{"compound": "cyclo[C(CHCH2)CHCHCHCH] adsorbed on Al/Co-terminated CoAl(110)", "method": "optB88-vdW//rev-vdW-DF2", "remark": "the same calculation in rev-vdW-DF2 missed its lab check", "formation energy (against CH4(g) and H2(g)) [eV]": 6.20}
{"compound": "dissociation of adsorbed CH3NC(CH3)NCH into adsorbed CH3NC(CH3)NC and H on the Al/Rh-terminated RhAl(110) surface", "method": "r2SCAN+rVV10//rev-vdW-DF2", "remark": "the same calculation in rev-vdW-DF2 missed its lab check", "activation barrier from the adsorbed reactant [eV]": 1.03}